{"formula": "W4Rh", "sg": "R-3m", "case": "on the lattice of Nb4Rh", "xc": "r2SCAN", "mean distance to the nearest neighbour [Å]": 2.723, "mean distance from the W site to its 8 nearest neighbours [Å]": 2.801}
{"formula": "ordered Mg0.5Hg0.5Se", "sg": "#122", "case": "uniaxial ε_[001] = +2%, ε⊥ = 0", "xc": "HSE06", "mean distance to the nearest neighbour [Å]": 2.620, "shortest distance from Se to its first shell of neighbours [Å]": 2.597, "longest distance from Se to its first shell of neighbours [Å]": 2.690}
{"formula": "ordered Ba0.75Ca0.25", "sg": "#221", "case": "lattice fixed to that of Ba3Sr", "xc": "PBEsol", "mean distance to the nearest neighbour [Å]": 4.330, "mean distance from the Ca site to its 12 nearest neighbours [Å]": 4.330}
{"formula": "Li2MgBr4", "sg": "#65", "case": "sheared by +0.75% between the [100] and [001] axes", "xc": "HSE06", "mean distance to the nearest neighbour [Å]": 2.688, "shortest distance from Li to its first shell of neighbours [Å]": 2.741, "longest distance from Li to its first shell of neighbours [Å]": 2.765}
{"formula": "Hf2TaIr", "sg": "#123", "case": "lattice fixed to that of Hf2TaNi", "xc": "r2SCAN", "mean distance to the nearest neighbour [Å]": 2.838, "mean distance from the Ir site to its 8 nearest neighbours [Å]": 2.794}
{"formula": "CdZnO2", "sg": "P-4m2", "case": "on the lattice of MgZnO2", "xc": "PBEsol", "mean distance to the nearest neighbour [Å]": 1.929, "mean distance from the Cd site to its 4 nearest neighbours [Å]": 2.082}
{"formula": "MnF3", "sg": "#167", "case": "lattice fixed to that of CoF3", "xc": "r2SCAN", "mean distance to the nearest neighbour [Å]": 1.904, "mean distance from the Mn site to its 6 nearest neighbours [Å]": 1.904}
{"formula": "orthorhombic LaScO3", "sg": "#62", "case": "uniaxial ε_[010] = +2.4%, ε⊥ = 0", "xc": "r2SCAN", "mean distance to the nearest neighbour [Å]": 2.171, "shortest distance from Sc to its first shell of neighbours [Å]": 2.102, "longest distance from Sc to its first shell of neighbours [Å]": 2.155}
{"formula": "stannite-type Cu2ZnGeS4", "case": "lattice fixed to that of Cu2ZnSnS4", "xc": "r2SCAN", "mean distance to the nearest neighbour [Å]": 2.320, "mean distance from the Ge site to its 4 nearest neighbours [Å]": 2.295}
{"formula": "CuAl3", "sg": "#221", "case": "lattice fixed to that of TiAl3", "xc": "r2SCAN", "mean distance to the nearest neighbour [Å]": 2.797, "mean distance from the Cu site to its 12 nearest neighbours [Å]": 2.797}
{"formula": "B2 MnPd", "case": "biaxially strained by +2% in the (110) plane, cell otherwise fixed", "xc": "r2SCAN", "remark": "not the ground state", "mean distance to the nearest neighbour [Å]": 2.712, "shortest distance from Pd to its first shell of neighbours [Å]": 2.712, "longest distance from Pd to its first shell of neighbours [Å]": 2.748}
{"formula": "rhombohedral Al4C3", "sg": "#166", "case": "sheared by +1.8% between the [0001] and [11-20] axes", "xc": "r2SCAN", "mean distance to the nearest neighbour [Å]": 1.960, "shortest distance from Al to its first shell of neighbours [Å]": 1.914, "longest distance from Al to its first shell of neighbours [Å]": 2.161}
{"formula": "Sr2AsI", "sg": "#166", "case": "uniaxial ε_[1-100] = +3%, ε⊥ = 0", "xc": "HSE06", "mean distance to the nearest neighbour [Å]": 3.224, "shortest distance from I to its first shell of neighbours [Å]": 3.593, "longest distance from I to its first shell of neighbours [Å]": 3.650}
{"formula": "Mg2CdSn2Te5", "sg": "R3m", "case": "on the lattice of Mg2CdZn2Te5", "xc": "r2SCAN", "mean distance to the nearest neighbour [Å]": 2.782, "mean distance from the Sn site to its 4 nearest neighbours [Å]": 2.985}
{"formula": "V2CuC", "sg": "#166", "case": "lattice fixed to that of V2RhC", "xc": "r2SCAN", "mean distance to the nearest neighbour [Å]": 2.164, "mean distance from the Cu site to its 12 nearest neighbours [Å]": 2.765}
{"formula": "MgSc2HfN4", "sg": "#10", "case": "uniaxial ε_[100] = +3%, ε⊥ = 0", "xc": "r2SCAN", "mean distance to the nearest neighbour [Å]": 2.245, "shortest distance from Sc to its first shell of neighbours [Å]": 2.235, "longest distance from Sc to its first shell of neighbours [Å]": 2.314}
{"formula": "zinc-blende AlN", "case": "uniaxial ε_[111] = +1.5%, ε⊥ = 0", "xc": "r2SCAN", "mean distance to the nearest neighbour [Å]": 1.897, "shortest distance from Al to its first shell of neighbours [Å]": 1.897, "longest distance from Al to its first shell of neighbours [Å]": 1.910}
{"formula": "Pt4S3Se3Te2", "sg": "P3m1", "case": "on the lattice of Hf4S3Se3Te2", "xc": "r2SCAN+rVV10", "mean distance to the nearest neighbour [Å]": 2.510, "mean distance from the Pt site to its first shell of neighbours [Å]": 2.511}
{"formula": "KAlS2", "sg": "#122", "case": "lattice fixed to that of KAlSe2", "xc": "r2SCAN", "mean distance to the nearest neighbour [Å]": 2.585, "mean distance from the S site to its 2 nearest neighbours [Å]": 2.312}
{"formula": "ScAlN2", "sg": "P3m1", "case": "+2% biaxial strain in the (11-20) plane, other dimensions held", "xc": "r2SCAN", "mean distance to the nearest neighbour [Å]": 1.960, "shortest distance from Al to its first shell of neighbours [Å]": 1.895, "longest distance from Al to its first shell of neighbours [Å]": 2.022}
{"formula": "Ga3AlAsSb3", "sg": "P3m1", "case": "-3% uniaxial strain along [11-20], other dimensions held", "xc": "r2SCAN", "mean distance to the nearest neighbour [Å]": 2.555, "shortest distance from As to its first shell of neighbours [Å]": 2.460, "longest distance from As to its first shell of neighbours [Å]": 2.553}
{"formula": "Ga5N2As3", "sg": "#44", "case": "lattice fixed to that of Ga5N2P3", "xc": "r2SCAN", "mean distance to the nearest neighbour [Å]": 2.101, "mean distance from the As site to its 4 nearest neighbours [Å]": 2.347}
{"formula": "Bi3SbO2Te4", "sg": "#8", "case": "lattice fixed to that of Bi3SbO2Se4", "xc": "r2SCAN", "mean distance to the nearest neighbour [Å]": 2.488, "mean distance from the Te site to its first shell of neighbours [Å]": 3.184}
{"formula": "Pb2CuO2F2", "sg": "I4/mmm", "case": "on the lattice of Ba2CuO2F2", "xc": "r2SCAN", "mean distance to the nearest neighbour [Å]": 2.284, "mean distance from the Pb site to its 9 nearest neighbours [Å]": 2.780}